Formula  Symmetry  Functional  Calculated E_gap [eV]  measured
Mg3Al2 intermetallic  #213  r2SCAN meta-GGA  0.00  Mg3Al2 (phase not stated): band gap 0 eV (metallic, no gap)
strontium silver ruthenium fluoride Sr7AgRu8F48  #2  HSE06 hybrid DFT  0.14  -